Computed values

1. ordered Si0.5Ge0.5 (P3m1), V_Si⁰ center, 36-atom cell: GGA-PBEsol (remark: doubtful) net spin moment of the cell 0.250 μB, largest spin moment on one atom 0.028 μB
2. PdTe2 (P-3m1), (10-10) surface, 7.1 Å film: r²SCAN work function 4.89 eV
3. YAlO3(11-20) (R-3c), 8.0 Å film: PBE0@PBE ionization energy 8.05 eV
4. Lu2IrAgBi2 (R3m), Pd_Ag center, 1 in 4: GGA-PBEsol density of states within about 0.4 eV of the Fermi level 0.177 states/eV per atom